Calculated properties

| Compound | Symmetry | Case | Method | Remark | Result |
|---|---|---|---|---|---|
| (100)-oriented HfNiGe2 surface | Pmn2_1, no. 31 | slab thickness = 5.8 Å | r2SCAN+rVV10 | - | density of states within about 0.2 eV of the Fermi level 0.466 states/eV per atom |
| CoPtCu2 | I4/mmm | - | DFT (r2SCAN) | - | net moment 0.60 μB per atom |
| K2SrZn2S4 | C2/m, no. 12 | Va_K⁰ center, 27 atoms per supercell, pure elements as reference | DFT-PBEsol | - | defect formation energy 3.16 eV |
| Au7Ag6 | R-3m | - | DFT-PBEsol | - | density of states within about 0.4 eV of the Fermi level 0.260 states/eV per atom |
| KCuSe | P6_3/mmc, no. 194 | As_Se center, on 1 of 8 sublattice sites | B3PW91 | doubtful | computed widest gap near the Fermi level 1.196 eV |
| NbVCo2Ge2 | Pm | Ir substituting for Co (site 1 of 8), 1 in 16 | hybrid DFT (HSE06) | doubtful: it includes the strain energy of another functional's geometry | substitution energy -0.64 eV |
| Fe5Sb2As2 | Imm2 | - | PET-OMat-S (machine-learned potential) | - | transverse speed of sound in a polycrystal 2.495 km/s; elastic Debye temperature 331.5 K |
| HfPt2O6 | P-31m, no. 162 | - | SevenNet-0 (machine-learned potential) | - | shear modulus (Hill average) 62.56 GPa; Young's modulus (Hill average) 169.7 GPa; elastic constant C11 320.7 GPa; elastic constant C12 208.1 GPa; elastic constant C13 164.4 GPa; elastic constant C33 185.6 GPa |
| AlGa5N5P | P1 | - | B1WC | - | computed band gap 2.41 eV |
| Mn2AuN | R-3m | (11-20) surface, 8.6 Å film | PBEsol+DMFT | - | largest lasting moment of a d shell in the paramagnet 3.601 μB; largest instantaneous moment of a d shell 3.775 μB |
| MgPrNi4 | F-43m | neutral Ni-on-Mg antisite, 24-atom cell, from the pure elements | PET-OMat-S (machine-learned potential) | - | defect formation energy 1.18 eV |
| Hf5CN4 | C2/m, no. 12 | - | DFT-PBEsol | - | density of states within about 0.2 eV of the Fermi level 0.277 states/eV per atom |
| (10-10)-oriented Mg2Ni3In surface | P6_3/mmc, no. 194 | slab thickness = 8.8 Å | hybrid DFT (HSE06) | - | computed band gap 0.00 eV |
| Ga3N2P | Cmc2_1, no. 36 | - | r2SCAN+D4 | - | energy of formation -0.52 eV per atom |
| Cu2AgNi3O6 | C2/m, no. 12 | - | EV93 | - | density of states within about 0.4 eV of the Fermi level 0.410 states/eV per atom; spin polarisation near the Fermi level 87.90 %; largest spin moment on one atom 0.927 μB |
| (11-20)-oriented CaIrGaAl surface | R3m, no. 160 | slab thickness = 8.5 Å | hybrid DFT (HSE06) | - | computed band gap 0.00 eV |